First-principles data

Formula; Symmetry; Method; Volume [Å³/atom]
rhombohedral GaCoNa₂O₄; No. 166; r2SCAN+U; 9.7